compound  system  theory  remark  Et − Ev (+2/0), GaN [eV]
(V_N + F) near the interface of polar-oriented GaN with overlying Si₃N₄  interface 1 (Si₃N₄ on Ga-polar GaN(0001)), 1.4 Å into the GaN  r2SCAN meta-GGA  one site in one model; the same calculation in HSE06 missed its lab check  2.04